Computed values

Q: What does ωB97M-V//ωB97X-D3(BJ) give for the gas-phase dissociation NbO(OH)(OiPr)2 → NbO(OiPr)2 + OH (remark: not checked against measurements)?
A: The bond cleavage energy at 0 K is 5.09 eV.

Q: What does r²SCAN-D4//ωB97X-D3(BJ) give for the gas-phase dissociation CrCp(CO)2(NO) → CrCp(CO)(NO) + CO (remark: not checked against measurements; the double hybrid and the other functionals disagree)?
A: The bond cleavage energy at 0 K is 2.07 eV.